Computed values

Q: What does r²SCAN+rVV10 give for ZnCdSe$_{2}$ (I-42d, tetragonal)?
A: The bulk modulus is 61 GPa.

Task: estimate the r²SCAN+U+rVV10 result for CoSiF$_{6}$·6H$_{2}$O (P-1, triclinic).
Answer: bulk modulus 18 GPa

Task: estimate the r²SCAN result for GaFe$_{6}$Ge (P4/mmm, tetragonal).
Answer: bulk modulus 160 GPa

Q: What does r²SCAN give for RhYBN (P4/nmm, tetragonal)?
A: The bulk modulus is 202 GPa.